DFT results

Task: estimate the r2SCAN+rVV10 with HSE06 band edges result for the I4/mmm Ba3In2O6(001)/R-3m CuRhO2(01-12) interface.
Answer: valence band offset E_v(film) − E_v(substrate) -1.03 eV and conduction band offset E_c(film) − E_c(substrate) -1.21 eV